- gaseous Cr(thd)3, from the crystal with space group C2/c, 4 formula units per primitive cell, hypothetical packing copied from the Sc analogue, an ordered model of a disordered crystal: r2SCAN on geometries relaxed in each spin relative energy of S = 1/2, referenced to S = 3/2 107 kJ mol⁻¹